Simulation summary

crystal & symmetry & system & method & DOS near E$_F$ (about ±0.2 eV) [states/eV per atom] \\
\hline
NiAu$_2$Sn$_4$ & R$\bar{3}$m & on the lattice of PdAu2Sn4 & HSE12s & 0.371 \\